{"compound": "Au1 Cl3 Tl1", "space_group": "C2/m", "method": "r2SCAN+rVV10", "elastic modulus c11 [GPa]": 28.7, "elastic modulus c12 [GPa]": 10.8, "elastic modulus c13 [GPa]": 14.3, "elastic modulus c22 [GPa]": 43.9, "elastic modulus c23 [GPa]": 9.1, "elastic modulus c33 [GPa]": 19.8}
{"compound": "Cd2 O7 P2", "space_group": "P-1", "method": "r²SCAN", "elastic modulus c45 [GPa]": -9.3, "elastic modulus c46 [GPa]": -0.5, "elastic modulus c56 [GPa]": 1.1}
{"compound": "B3 H12 Na1 Zn1", "space_group": "P2_1/c", "method": "r²SCAN", "elastic modulus c44 [GPa]": 2.7, "elastic modulus c55 [GPa]": 6.6, "elastic modulus c66 [GPa]": 1.6, "elastic modulus c15 [GPa]": 0.2, "elastic modulus c25 [GPa]": -0.8, "elastic modulus c35 [GPa]": -3.9}
{"compound": "Ga3 Sc2 Sn3", "space_group": "Pmmm", "method": "r²SCAN", "elastic modulus c11 [GPa]": 101, "elastic modulus c12 [GPa]": 60.3, "elastic modulus c13 [GPa]": 53.6, "elastic modulus c22 [GPa]": 90.7, "elastic modulus c23 [GPa]": 64.7, "elastic modulus c33 [GPa]": 94.2}
{"compound": "CaPdP", "space_group": "I41md", "method": "r²SCAN", "elastic modulus c11 [GPa]": 131, "elastic modulus c12 [GPa]": 52.5, "elastic modulus c13 [GPa]": 76.9, "elastic modulus c33 [GPa]": 179, "elastic modulus c44 [GPa]": 35.0, "elastic modulus c66 [GPa]": 35.1}
{"compound": "Ga3 Mg4 Pt2", "space_group": "C2/m", "method": "r²SCAN", "elastic modulus c44 [GPa]": 62.0, "elastic modulus c55 [GPa]": 26.9, "elastic modulus c66 [GPa]": 44.1, "elastic modulus c15 [GPa]": -9.4, "elastic modulus c25 [GPa]": -1.7, "elastic modulus c35 [GPa]": -11.9}
{"compound": "Ag3 N1 O3 Se1", "space_group": "R3c", "method": "r²SCAN", "elastic modulus c11 [GPa]": 80.4, "elastic modulus c12 [GPa]": 51.8, "elastic modulus c13 [GPa]": 42.1, "elastic modulus c33 [GPa]": 64.8, "elastic modulus c44 [GPa]": 10.4, "elastic modulus c14 [GPa]": 7.6}
{"compound": "Na1 Rb1 S1", "space_group": "P4/nmm", "method": "r2SCAN+rVV10", "elastic modulus c11 [GPa]": 49.1, "elastic modulus c12 [GPa]": 8.7, "elastic modulus c13 [GPa]": 20.3, "elastic modulus c33 [GPa]": 40.0, "elastic modulus c44 [GPa]": 10.6, "elastic modulus c66 [GPa]": 17.6}
{"compound": "Al1 Ir2 Zr1", "space_group": "P4/mmm", "method": "r²SCAN", "elastic modulus c11 [GPa]": 393, "elastic modulus c12 [GPa]": 107, "elastic modulus c13 [GPa]": 166, "elastic modulus c33 [GPa]": 382, "elastic modulus c44 [GPa]": 93.8, "elastic modulus c66 [GPa]": 80.2}
{"compound": "La1 Sn2", "space_group": "Cmcm", "method": "r²SCAN", "elastic modulus c44 [GPa]": 31.2, "elastic modulus c55 [GPa]": 52.9, "elastic modulus c66 [GPa]": 36.2}
{"compound": "Bi1 O4 Re1", "space_group": "Cmcm", "method": "r²SCAN", "elastic modulus c11 [GPa]": 465, "elastic modulus c12 [GPa]": 83.5, "elastic modulus c13 [GPa]": 114, "elastic modulus c22 [GPa]": 201, "elastic modulus c23 [GPa]": 73.6, "elastic modulus c33 [GPa]": 224}
{"compound": "Fe1 O8 V3", "space_group": "Cm", "method": "r2SCAN+U", "elastic modulus c44 [GPa]": 49.8, "elastic modulus c55 [GPa]": 55.6, "elastic modulus c66 [GPa]": 55.4, "elastic modulus c15 [GPa]": 2.7, "elastic modulus c25 [GPa]": -2.8, "elastic modulus c35 [GPa]": 15.3}